MACE-MPA-0 (machine-learned potential) run on InSb3Se3Te3, Te_{Se}^{×} center (site 1 of 3) in a sheet, relative to the pure elements, supercell of 20 atoms finished: defect formation enthalpy ΔHf = 0.30 eV
PBEsol run on IrAgSi2 (Pmn21), neutral Si interstitial, 32-atom cell, from the pure elements finished: defect formation enthalpy ΔHf = 1.26 eV
r2SCAN run on GdScSi2 (No. 38), V_{Si}^{×} center (site 2 of 2), relative to the pure elements, supercell of 28 atoms (remark: doubtful: it includes the strain energy of another functional's geometry) finished: defect formation enthalpy ΔHf = 2.40 eV
LDA run on pyrolusite (manganese dioxide), V_{O}^{×} center, 24-site supercell, μ_Mn at the Mn-rich limit (remark: doubtful: it includes the strain energy of another functional's geometry) finished: defect formation enthalpy ΔHf = 0.71 eV
LDA run on Ba2TaZrO6 (P4/mmm), neutral Ba vacancy, 30-atom cell, from the pure elements (remark: doubtful: it includes the strain energy of another functional's geometry) finished: defect formation enthalpy ΔHf = 3.30 eV
PBE run on ordered GaP0.5As0.5 (No. 5), V_{Ga}^{×} center (next to 2 As and 2 P), relative to the pure elements, supercell of 36 atoms finished: defect formation enthalpy ΔHf = 3.52 eV
r2SCAN+D3(BJ) run on ordered Sn0.25Si0.75O2 (No. 12), V_{Si}^{×} center (site 2 of 2), relative to the pure elements, supercell of 48 atoms finished: defect formation enthalpy ΔHf = 14.94 eV
PET-OMat-S (machine-learned potential) run on InAlP2 (P3m1), neutral Al-on-P antisite (next to 4 Al), 32-atom cell, from the pure elements finished: defect formation enthalpy ΔHf = 3.69 eV